We ran DFT (r2SCAN) on BaSr(O2)2 (C2/m) and found that its hole effective mass along a is 1.3 mₑ, its effective hole mass parallel to b is 5.7 mₑ and its m*_h,∥c is 33 mₑ.

We ran r²SCAN+rVV10 on C13H14N2O (P-1) and found that its effective hole mass 8° away from the [011] direction is 1.1 mₑ, its effective mass of holes at 5° to the bc-plane normal is 2.7 mₑ and its effective hole mass 20° away from the [1−11] direction is 17 mₑ.

When Na4HgBi2 (R-3m) is calculated with r²SCAN+rVV10, the ab-plane hole mass is 0.73 mₑ and the m*_h,∥c is 1.1 mₑ.

We ran r²SCAN+rVV10 on PbSeCl (C2/m) and found that its m_h* normal to the bc plane is 0.39 mₑ, its m*_h,∥c is 0.99 mₑ and its effective hole mass parallel to b is 1.1 mₑ.